Simulation summary

SnGeTe2 (C2/m)
functional: DFT (r2SCAN)
volume: 30 Å³/atom